[rVV10] 1T-hafnium diselenide (space group P-3m1), -3.6% biaxial strain parallel to (0001), zero out-of-plane strain: theoretical band gap = 0.00 eV [observed: HfSe2 (P-3m1): band gap = 1.13 eV (n-type)]
[r2SCAN] orthorhombic barium triselenide (space group Cmcm): cell parameter a = 8.448 angstrom, b-axis lattice constant = 10.81 angstrom, c-axis length = 6.010 angstrom, density = 4.527 g/cm^3, mean distance to the closest neighbouring atom = 2.596 angstrom, average distance from Ba to its 10 nearest neighbors = 3.443 angstrom [observed: BaSe3 (BaS3 type, P-421m): density = 5.52 g/cm³ (X-ray powder diffraction)]